Computed values

With DFT (r2SCAN), we obtain for a (010) slab of Mg2Cd2ZnS5 in Cm (d_slab = 4.0 Å) an E_surf of 0.47 J m⁻².

Calculations on a (10-10) slab of Hf2AlB6 in P6/mmm (d_slab = 18.5 Å) with DFT (r2SCAN) yield an E_surf of 3.39 J m⁻².

Calculations on a (100) slab of TbNi2B2C in I4/mmm (d_slab = 5.2 Å) with hybrid DFT (HSE06) (remark: doubtful: it includes the strain energy of another functional's geometry) yield an E_surf of 2.28 J m⁻².

Calculations on a (10-10) slab of NiCuAl4 in P-3m1 (d_slab = 7.3 Å) with DFT (r2SCAN) yield an E_surf of 1.19 J m⁻².

With WC, we obtain for a (010) slab of InGa2As2Sb in Cm (d_slab = 6.3 Å) (remark: doubtful: it includes the strain energy of another functional's geometry) an E_surf of 0.63 J m⁻².

Calculations on a (10-11) slab of HfCo6Si6 in P6/mmm (d_slab = 7.3 Å) with DFT (r2SCAN) yield an E_surf of 2.18 J m⁻².

With DFT (PBEsol), we obtain for a (11-20) slab of TiAuAl in P-6m2 (d_slab = 4.3 Å) an E_surf of 1.71 J m⁻².

Calculations on the (001) surface of Sr4Ag in I4/m (8.1 Å film) with r2SCAN+D3(BJ) yield an E_surf of 0.56 J m⁻².

With hybrid DFT (HSE06), we obtain for a (001) slab of Fe3N2 in Pnma (d_slab = 22.0 Å) (remark: doubtful: it includes the strain energy of another functional's geometry) an E_surf of 1.65 J m⁻².

With PET-MAD-S 1.6+D3(BJ) (machine-learned potential), we obtain for a (100) slab of RaSr2F6 in I4/mmm (d_slab = 6.3 Å) an E_surf of 0.67 J m⁻².

Calculations on a (010) slab of TiNiCu2 in P21/m (d_slab = 5.6 Å) with hybrid DFT (HSE06) (remark: doubtful: it includes the strain energy of another functional's geometry) yield an E_surf of 1.90 J m⁻².

With SevenNet-l3i5 (machine-learned potential), we obtain for a (100) slab of SrLaGaO4 in I4mm (d_slab = 7.7 Å) an E_surf of 0.86 J m⁻².

Calculations on a (100) slab of Pt4Pd3 in Immm (d_slab = 6.9 Å) with EAM (force field) yield an E_surf of 2.24 J m⁻².

With DFT (r2SCAN), we obtain for the (001) surface of Hf3AuGa3 in C2/m (12.5 Å film) an E_surf of 2.09 J m⁻².

With hybrid DFT (HSE06), we obtain for a (100) slab of Ta4Ga2N in Pbam (d_slab = 10.8 Å) (remark: doubtful: it includes the strain energy of another functional's geometry) an E_surf of 2.84 J m⁻².

Calculations on a (010) slab of Sr2ZrO4 in Pbam (d_slab = 15.3 Å) with hybrid DFT (HSE06) yield an E_surf of 1.16 J m⁻².